Simulation summary

LDA+U run on ilmenite-type MnO3Sn in R-3, no. 148, biaxially strained by +3% in the (0001) plane, cell otherwise fixed finished: largest single-site spin moment (m_max) = 4.624 μ_B
WC run on ordered Mg0.5Zn0.5FeF5 in C2, no. 5 (remark: not the ground state) finished: largest single-site spin moment (m_max) = 3.867 μ_B
DFT (PBEsol) run on FeLiS2 in C2/m, no. 12, +3% (001) biaxial strain finished: largest single-site spin moment (m_max) = 0.931 μ_B, average of the two in-plane principal stresses (tension taken as positive) = 6.165 GPa
r2SCAN meta-GGA run on Cr2MnO4 in I4_1/amd, no. 141 finished: largest single-site spin moment (m_max) = 4.450 μ_B
r2SCAN meta-GGA run on ordered CuSn0.5Ge0.5O3 in R3, no. 146 finished: largest single-site spin moment (m_max) = 0.707 μ_B
PBE+U run on B2Eu2Mo in Pnma, no. 62 finished: largest single-site spin moment (m_max) = 6.730 μ_B
r2SCAN meta-GGA run on V2GeO4F2 in Pnma finished: largest single-site spin moment (m_max) = 1.522 μ_B
DFT (PBE) run on ordered Mn5Ge1.5Si1.5 in P-62m, no. 189 finished: largest single-site spin moment (m_max) = 2.970 μ_B